DFT results

[r2SCAN+rVV10] Li(XeF2)3(AsF6) (P2_1): shear elastic modulus = 7.1 GPa, Young's modulus of elasticity = 18.4 GPa, Poisson's ratio = 0.29, density ρ = 3.98 g/cm³, bulk modulus = 14.4 GPa, universal anisotropy = 1.4
[DFT (r2SCAN)] Sc2Ni2Al (C2/c): elastic stiffness C11 = 188 GPa, elastic stiffness C12 = 90.7 GPa, elastic stiffness C13 = 82.4 GPa, elastic stiffness C22 = 154 GPa, elastic stiffness C23 = 85.9 GPa, elastic stiffness C33 = 170 GPa
[hybrid DFT (HSE06)] RbAuO (I4/mmm): calculated smallest direct gap = 2.80 eV, calculated band gap in the presence of spin-orbit coupling = 2.65 eV, calculated smallest direct gap including spin–orbit coupling (SOC) = 2.70 eV
[hybrid DFT (HSE06)] Dy2Co(SO4)2(TeO3)2 (P-1) (remark: 4f levels left out): calculated smallest direct gap = 4.80 eV, calculated band gap in the presence of spin-orbit coupling = 4.73 eV
[r2SCAN+rVV10 shifted to the HSE06 gap] CsPdScCl6 (P312): long-wavelength limit of the optical refractive index n∞ = 1.76, optical dielectric constant = 3.10, refractive index at 589 nm = 1.81, birefringence in the long-wavelength limit = 0.033, birefringence Δn at 589 nm = 0.045, Abbe coefficient = 20
[DFT (r2SCAN)] Ni5Pt (Cm): net magnetization = 0.68 μ_B/atom
[GW (G0W0 from r2SCAN)] ZnP4 (P4_12_12): calculated smallest direct gap = 1.55 eV, QP weight at the VBM = 0.76, quasiparticle renormalization factor Z at the CBM = 0.78, calculated band gap in the presence of spin-orbit coupling = 1.52 eV, calculated smallest direct gap including spin–orbit coupling (SOC) = 1.55 eV
[DFT (r2SCAN)] Ba4MgZn (P4/mmm): interband contribution to ε2 at 3 eV = 5.9, interband contribution to ε2 at 5 eV = 2.3
[DFT (r2SCAN)] YMgGa6 (P4/mmm): small-sphere absorption in water over the 400–700 nm range = 6.8 μm²/μm³, small-sphere absorption in water over the 700–1350 nm range = 2.0 μm²/μm³
[r2SCAN+U] NiP2TeO8 (P-1): elastic stiffness C45 = -4.2 GPa, elastic stiffness C46 = -1.0 GPa, elastic stiffness C56 = 1.1 GPa
[r2SCAN+rVV10] FrRb3S2 (P-4m2): electron effective mass for density of states calculations = 0.34 m_e, conduction band effective density of states Nc at room temperature = 4.9e+18 per cm³, gap to the next-higher conduction band = 0.94 eV, effective hole mass = 2.4 m_e, density of states effective mass of holes = 2.3 m_e, 300 K effective density of valence-band states NV = 8.7e+19 per cm³
[DFT (r2SCAN)] Mg3Cu3Ga8 (Immm): elastic stiffness C11 = 149 GPa, elastic stiffness C12 = 63.0 GPa, elastic stiffness C13 = 42.1 GPa, elastic stiffness C22 = 137 GPa, elastic stiffness C23 = 35.9 GPa, elastic stiffness C33 = 142 GPa